Calculated properties

[LDA] HfO2:Ce (Pca2₁, Ce on 6.25% of cation sites), (111) film at +2% biaxial strain, one quasi-random Hf30Ce2O64 cell, single domain, axis 1 the long one and 3 along the polarization as counted from fluorite (remark: not checked against measurements): C44 = 86 GPa, C55 = 78 GPa, C66 = 119 GPa
[r2SCAN+rVV10] aniline adsorbed on Si(100)-(2×1), with one H on each dimer atom, coverage 0.85 per nm², intact: q_ads (Bader, net) = 0.01 e, vacuum level shift upon adsorption = -0.19 eV
[CCSD(T)//ωB97X-D3(BJ)] gas-phase reaction e + CF2I2 → CFI2 + F⁺ + 2e: thermodynamic threshold energy at 0 K = 22.01 eV
[harmonic transition-state theory on optB88-vdW//rev-vdW-DF2] SiIN(C(CH3)(NCH(CH3)2))(CH(CH3)2)* decomposition to SiI* and iPr-amd* on CoSi(100) with Co/Si termination, iPr-amd: N,N'-diisopropylacetamidinate (remark: the same calculation in rev-vdW-DF2 missed its lab check on barriers; no saddle, as the path falls straight to the products): log10(kf/s⁻¹) at 200 °C = 12.0, log10(kf/s⁻¹) at 300 °C = 12.1, log10(kf/s⁻¹) at 400 °C = 12.2, base-10 logarithm of the per-site reverse rate constant in s⁻¹ at 300 °C and unit coverages = 6.9
[HSE06] indium gallium zinc oxide (P2/m, #10), complex formed by fluorine in an interstitial position and hydrogen in an interstitial position, with its cations ordered, in its lowest form at each charge (remark: not checked against measurements): algebraically smallest eigenvalue of Pij, the elastic dipole tensor, in the 0 charge state (positive if the crystal expands) = 9.6 eV, second-largest principal component of the elastic dipole tensor for charge state 0 (positive if the defect expands the lattice) = 17.5 eV, largest eigenvalue of the defect force-dipole tensor at charge 0 (positive when the defect expands the lattice) = 19.0 eV
[r2SCAN + transition-state theory with a kT/h prefactor] O vacancy near the a-Al2O3/ZnO(11-20) interface, 0.5 Å into the amorphous Al2O3 from interface 1, total charge +2, reaction: H in the O vacancy + H on a nearby anion → the vacancy + H2 (remark: one path at one site in one model; the products have a lower arrangement; not checked against measurements): log10 of the reverse-reaction rate per second with zero-point vibrational energy correction, 125 °C = 9.9, log10 of the reverse-reaction rate per second with zero-point vibrational energy correction, 400 °C = 11.4
[r²SCAN] near-interfacial V_O defect with one H atom added, a-SiO2 on a-InGaZnO4, 2.2 Å into the amorphous InGaZnO4 from interface 1 (remark: one site in one model; a lower structure may be missing; the passivant doesn't stay bonded at the defect; includes a wider rearrangement of the stack; its depth differs with its charge; not checked against measurements): H binding energy at fixed charge state q = +2 (free-atom reference, positive = bound) = 2.09 eV, E_bind of H (isolated-atom reference, positive = stable against loss of the atom), EF at the amorphous InGaZnO4 VBM = 4.86 eV, binding energy with respect to atomic H (positive = exothermic binding) at EF = EV + Eg/2 of amorphous InGaZnO4 = 4.11 eV, binding energy with respect to atomic H (positive = exothermic binding) at EF = EC of amorphous InGaZnO4 = 3.35 eV
[r2SCAN+rVV10] initially bare α-quartz SiO2(0001), closed by siloxane bridges, after adsorbing 7.0 HF per nm², 1.44 nm² cell (remark: a rebuilt layer, which a real surface needn't reach): mean Bader charge before modification of surface O bonded to 1 H of the added atoms = -1.67 e, ⟨q_Bader⟩ after modification, surface O coordinated by 1 added H = -1.48 e, mean O–Si back-bond length before modification, for back bonds that stay intact, surface O bonded to 1 of the added H = 1.607 angstrom, final mean length of surviving O–Si back bonds at surface O coordinated by 1 added H = 1.603 angstrom